| Formula | Symmetry | Theory | Cell volume per atom [A^3/atom] |
|---|---|---|---|
| sodium thallium magnesium iodide NaTlMgI4 | P2_1/m, monoclinic | r2SCAN+rVV10 | 38.4 |
| Ba4PSb | C2/c, monoclinic | r2SCAN+rVV10 | 41.5 |